First-principles data

compound, space group, case, theory, remark, maximum zone-center phonon frequency (no LO-TO splitting) [cm-1]
LiCa2PO, P4/mmm, -, PBEsol, without LO-TO splitting, 490
intermetallic La3Ni2Au, P4/mmm, -, r2SCAN, without LO-TO splitting, 115
TiSi2-type RuAl2, -, -, rev-vdW-DF2, without LO-TO splitting, 457
Sr2Ag2AsPO8, Amm2, +1% uniaxial deformation along [010], r2SCAN, without LO-TO splitting, 1014
thortveitite (Sc2Si2O7), C2/m, (001)-plane biaxial strain: +2.4%, r2SCAN, without LO-TO splitting, 1126
La2Hf2O5Se2, I4/mmm, -, MACE-MPA-0 (machine-learned potential), without LO-TO splitting, 831
BeCd3TeS3, R3m, keeping the BeHg3TeS3 lattice, GAM, doubtful: this method may have relaxed the cell to another structure than the given one; without LO-TO splitting, 405
In2B3P4As, R3m, -, PET-MAD-S 1.6 (machine-learned potential), without LO-TO splitting, 740
sodium lutetium oxide NaLuO2, P63/mmc, +2% axial strain along [1-100] at fixed cross-section, r2SCAN, without LO-TO splitting, 509
hafnium telluride Hf3Te2, I4/mmm, -, r2SCAN+D3(BJ), without LO-TO splitting, 175
Hf3TaCN3, Pm-3m, -, r2SCAN, without LO-TO splitting, 599
intermetallic YNi3Ag2, P6/mmm, -, SevenNet-l3i5 (machine-learned potential), without LO-TO splitting, 253
Cu2GeSSe2, Cmc21, -, r2SCAN, without LO-TO splitting, 320
HfGeSe4, I41/a, -1.2% uniaxial deformation along [100], PBEsol, without LO-TO splitting, 252
nickel palladium silicide NiPd3Si8, Pm-3m, -, SevenNet-0 (machine-learned potential), without LO-TO splitting, 340
RuAsTe, P21/c, "+3.6% shear, axes [100] and [010]", r2SCAN, without LO-TO splitting, 302
intermetallic WCo3Al2, P4/mmm, (001)-plane biaxial strain: +1.5%, r2SCAN, without LO-TO splitting, 401
β-W, -, "under biaxial strain of +1.5% in the (001) plane, other dimensions fixed", HSE06, without LO-TO splitting, 241
magnesium iron fluoride MgFeF6, R-3, "under biaxial strain of +2.4% in the (0001) plane, other dimensions fixed", PET-OMat-S (machine-learned potential), without LO-TO splitting, 518
intermetallic RuPtRhAl3, Amm2, -, HSE06, without LO-TO splitting, 376
intermetallic Ti4RhCu3, P4mm, -, r2SCAN, without LO-TO splitting, 302
GaSbTeO6, P312, -, LDA, doubtful: it relaxed to a cell whose proportions differ from the given one's by over 8%; without LO-TO splitting, 636
indium gallium aluminum nitride In2GaAl2N5, R3m, -, r2SCAN, without LO-TO splitting, 836
Hf2NbSe2Te4, P3m1, -, r2SCAN+rVV10, without LO-TO splitting, 250